Simulation summary

[r²SCAN] UWC2 (Pnma): D(E_F) with spin-orbit interaction = 0.70 per eV per atom